Simulation summary

KCaVO4 (No. 63) / PBE+U / V/N 16 Å^3/atom